Computed values

## single Si atom + free-standing monolayer h-BN with a 6-atom, one-ring pore and 6 rim atoms each terminated by one H
r2SCAN+rVV10 results
remark: not checked against measurements; roughly relaxed, and needn't be a minimum or a saddle
energy relative to the free atom held at the neck of the widest channel: 0.48 eV

## protonolysis reaction Ti(CH3O)3F(g) + CH3OH(g) → Ti(CH3O)4(g) + HF(g)
transition-state theory with Eckart tunneling on PW6B95-D3(BJ)//ωB97X-D3(BJ) results
remark: the same calculation in ωB97M-V missed its lab check on rates
log₁₀ of the rate coefficient in cm³ molecule⁻¹ s⁻¹ at 100 °C in the high-pressure limit: -18.3
log₁₀ of the rate coefficient in cm³ molecule⁻¹ s⁻¹ at 200 °C in the high-pressure limit: -17.5
log₁₀ of the rate coefficient in cm³ molecule⁻¹ s⁻¹ at 300 °C in the high-pressure limit: -17.0
log₁₀ of the rate coefficient in cm³ molecule⁻¹ s⁻¹ at 400 °C in the high-pressure limit: -16.5

## hydrogen interstitial defect in amorphous In-Sn-Zn oxide of metal composition In:Sn:Zn = 1:1:1, q = -1, d(H–Zn) = 1.76 Å, d(H–In) = 1.83, 2.45 Å, nearest H···O = 2.45 Å
r²SCAN results
remark: a learned potential made the glass; this method's wavenumbers just missed their lab check
highest harmonic wavenumber of H: 1710 cm⁻¹
Bader charge on H: -0.47 e

## ZnSe, palladium interstitial
r²SCAN results
Bader charge on Pd for defect charge state q = +2: 0.14 e
Bader charge on Pd for defect charge state q = +1: 0.10 e
Bader charge on Pd for defect charge state q = 0: -0.20 e

## Zn2SnO4 (P4122) with 12.5% Al substitution for Zn (3.1×10²¹ cm⁻³), neutral dopant in a periodic supercell, site coordinated by 6 O, undoped r2SCAN lattice parameters, without SOC
r²SCAN results
remark: not checked against measurements
EF − EC (undoped host with the same number of electrons in jellium): 1.935 eV

## amorphous In-Ga-Zn oxide (In:Ga:Zn = 2:1:3), H atom (neighbours Ga at 1.67 Å (which has 3 O), Zn at 1.73 Å (3 O); nearest O at 2.69 and 2.84 Å) at an O vacancy holding one H (charge -1; as H on metal; the missing O was bonded to 1 Ga and 3 Zn; nearest metals Ga at 1.8 Å, Zn at 1.9 Å, Zn at 2.5 Å, Zn at 2.9 Å and Zn at 3.3 Å)
HSE06 on r2SCAN geometries results
remark: such values missed their lab check, which had only other elements; a learned potential made the glass; it may ionize in a larger cell; metals trap two of the electrons, and in HSE06 such forms are almost never as stable as charge +1
²H NMR quadrupolar coupling parameter C_Q: 0.062 MHz
quadrupolar asymmetry: 0.48

## reconstructed fluorinated monoclinic HfO2(-111) surface bearing F, after adsorption of 4.6 HF/nm², in-plane supercell area: 1.31 nm2
r2SCAN+rVV10 results
remark: a rebuilt layer, which a real surface needn't reach
no. of broken back bonds (whole cell): 11

## TaN [P-62m, #189], V_Ta–I complex, lowest-energy Ta site, I coordinated by 3 N and 1 Ta, vacancy formation energy included, I referenced to I2 gas and Ta to the pure element
RPBE on rescaled r2SCAN geometries results
remark: not checked against measurements
solution energy E_sol excluding zero-point energy: 7.90 eV
energy of dissolution (r2SCAN ZPVE included): 7.92 eV

## ZrO2 in the amorphous state, reaction Zr-O + CH3OH → Zr-OCH3 + H-O of one molecule with one Zr-O bond, d(Zr–O) = 2.18 Å, bond selected for a low-lying product, attacked Zr 6-fold coordinated by O, leaving O 4-fold coordinated by Zr, angles 100°, 103°, 106° to the bond
r2SCAN+rVV10 results
remark: a learned potential made the glass; the attacked bond doesn't fully break
theoretical gamma-point energy gap of the simulation cell at the TS geometry: 4.08 eV
theoretical band gap Eg of the simulation cell (Γ point, product): 3.90 eV

## metal-ferroelectric-metal stack of (111)-oriented Pca2_1 Hf0.5Zr0.5O2 and Ir(111) electrodes at zero bias, 6 cation planes thick, ordered alloy, fcc Ir strained to fit the film, abrupt single-domain model, polarization counted from cubic fluorite, with 1 O added for each outermost cation at its top interface, polarized toward the top interface, planes counted from the interface that the polarization points away from
r2SCAN+rVV10 results
remark: not checked against measurements
out-of-plane polar cation–anion displacement δz in cation plane 1: 0.17 Å
out-of-plane polar cation–anion displacement δz in cation plane 2: 0.22 Å
out-of-plane polar cation–anion displacement δz in cation plane 3: 0.21 Å
out-of-plane polar cation–anion displacement δz in cation plane 4: 0.21 Å
out-of-plane polar cation–anion displacement δz in cation plane 5: 0.21 Å
out-of-plane polar cation–anion displacement δz in cation plane 6: 0.11 Å

## wurtzite BeO [P63mc, #186], substitutional boron impurity at the beryllium site, overall spin moment 0 μB when the defect charge is -1, 1 μB when it is -2
DD-r2SCAN results
remark: it has rearranged away from the named sites; one charge is never the lowest (negative U); such values missed their lab check
vertical optical transition energy for electron ionization at q = -2: 4.45 eV
vertical transition energy for radiative hole capture, initial charge state -2: 7.26 eV

## the reaction Si2Cl6* → 2 SiCl3* on Si/Ti-terminated C54-TiSi2(131) (axes a < b < c)
optB88-vdW//rev-vdW-DF2 results
remark: not checked against measurements
reaction energy with each species adsorbed separately: -2.87 eV

## wurtzite GaN [P63mc], Be on Ga's site, charge 0, spin 1/2, about C3v symmetry, nucleus: N with 1 Be at 1.71 Å and 3 Ga at 1.95 to 1.97 Å, 3.31 Å from the atom with the most spin, mean of 3 alike
HSE results
¹⁴N isotropic hyperfine coupling constant: 1.42 MHz
axial part b of the ¹⁴N hyperfine interaction (A∥ = a_iso + 2b): 1.09 MHz
quadrupolar coupling constant CQ for nitrogen-14: -0.87 MHz
η_EFG: 0.71
Voronoi spin population of the atom: 0.018 electrons
atomic s spin population ρs (PAW sphere): 0.001 electrons

## silicon at the coincidence-site-lattice interface between copper (111) and tantalum-terminated rock-salt TaN(111), lowest-energy site, one solute atom per 0.72 nm², 13:9 surface unit cell match, twist angle 13.9°, TaN strain -2.3% and -2.3%
r²SCAN results
remark: an idealized interface, with no sites tried inside the TaN; the partner has distorted
shortest Si-Cu distance from the solute: 2.29 Å
shortest Si-Ta distance from the solute: 2.47 Å
q_Bader of the Si solute: 0.09 e
V_Voronoi of the Si solute: 10.8 Å^3

## ordered Hf0.5Zr0.5O2 [Pc, #7], pair made of a substitutional scandium impurity at the hafnium site and a substitutional tantalum impurity at the hafnium site, ferroelectric orthorhombic phase with alternating (001) planes of Hf and Zr, q = +1, S = 1/2, near-C1 symmetry
DD-PBE0 on HSE06 geometries results
total net spin on hafnium atoms: -0.01 electrons
total net spin on oxygen atoms: 1.04 electrons
total net spin on scandium atoms: -0.01 electrons
total net spin on tantalum atoms: 0.00 electrons
total net spin on zirconium atoms: -0.02 electrons

## clean InAs(111)B-(2×2) surface, reaction Ga(C2H5)3(g) → Ga(C2H5)2* + C2H5* (dissociative adsorption) at two atoms of one trimer (bare As and bare As), 1.92 nm² simulation cell
r2SCAN+rVV10 results
remark: not checked against measurements
adsorption energy before reaction (negative if bound): -0.89 eV
reaction energy ΔE, separated reactants → product, at the most favorable site found: -1.40 eV